Q: What does PBEsol0 give for monoclinic CdMnTe<sub>2</sub> (space group Cm) (+1.5% equibiaxial strain in (001), other strain components zero)?
A: The maximum spin magnetic moment on a single atom is 4.446 Bohr magnetons.

Task: estimate the r²SCAN result for Ga2AlBP4 (space group P3m1) (remark: doubtful: it includes the strain energy of another functional's geometry).
Answer: formation energy -0.36 eV/atom

Q: What does GGA-PBEsol give for trigonal AuInSe<sub>2</sub> (space group P3m1)?
A: The electronic DOS in a window of about ±0.2 eV centered on the Fermi energy is 0.178 states/eV per atom.

Q: What does GGA-PBE give for orthorhombic ZrTi<sub>2</sub>MoSi<sub>8</sub> (space group C222) (uniaxial strain ∥ [001]: -1.2%)?
A: The maximum first-shell bond length around zirconium is 2.862 Å and the average Poisson strain is 0.193 %.

Q: What does WC give for orthorhombic Ru<sub>3</sub>IrO<sub>8</sub> (space group Cmmm) (+2% equibiaxial strain in (010), other strain components zero)?
A: The calculated E<sub>gap</sub> is 0.00 eV.

Q: What does MACE-MPA-0 (machine-learned potential) give for tetragonal Ba<sub>3</sub>TaHf<sub>2</sub>O<sub>9</sub> (space group P4/mmm) (remark: without LO-TO splitting)?
A: The highest Γ-point phonon frequency is 660 1/cm.

Q: What does rev-vdW-DF2 give for rhombohedral GeSn<sub>2</sub>N<sub>4</sub> (space group R3m)?
A: The mean atomic volume is 12.8 Å³ per atom.

Task: estimate the GGA-PBE result for CdZnTe2 (space group P-4m2).
Answer: unit cell dimension a 4.511 Å, c 6.444 Å, theoretical density 5.483 g cm⁻³ and average nearest-neighbour interatomic distance 2.736 Å

Task: estimate the GGA-PBEsol result for monoclinic InGaO<sub>3</sub> (space group Cm) (uniaxial strain ∥ [010]: -0.75%).
Answer: directionally averaged hole effective mass (harmonic mean) 2.872 mₑ, strain energy 0.437 meV per atom and uniaxial stress σ (positive in tension) -1.373 GPa

Task: estimate the GGA-PBEsol result for orthorhombic FePt<sub>2</sub>Mn (space group Pmmm).
Answer: magnetic moment 0.00 μ_B/atom

Q: What does HSE06@PBE give for alpha-quartz SiO2 (space group P3221)?
A: The calculated E<sub>gap</sub> is 7.87 eV.
When SiO2 (P3221) is measured, the band gap is 8.9 eV (α-quartz).

Task: estimate the PET-OMAD-S (machine-learned potential) result for cubic W<sub>4</sub>GaS<sub>8</sub> (space group F-43m) (+0.75% equibiaxial strain in (001)).
Answer: mean atomic volume 17.5 Å³ per atom

Task: estimate the r²SCAN result for hexagonal Ti<sub>3</sub>Pt<sub>3</sub>GeSi<sub>2</sub> (space group P-62m).
Answer: unit cell dimension a 6.432 Å, c 3.816 Å, theoretical density 10.42 g cm⁻³, average nearest-neighbour interatomic distance 2.503 Å, min. Ge–1NN distance 2.574 Å and maximum first-shell bond length around germanium 2.685 Å

Task: estimate the PET-OMat-S (machine-learned potential) result for tetragonal RuRhAl (space group I4mm) (remark: without LO-TO splitting).
Answer: highest Γ-point phonon frequency 341 1/cm

Q: What does PW91 give for HFeSe2 (space group Pnnm) (remark: doubtful: it includes the strain energy of another functional's geometry)?
A: The formation energy is -0.06 eV/atom.

Task: estimate the PET-OMat-S (machine-learned potential) result for orthorhombic Mn<sub>2</sub>Fe<sub>3</sub> (space group Fmmm).
Answer: lowest zone-centre optic mode frequency (negative when imaginary) 60.90 1/cm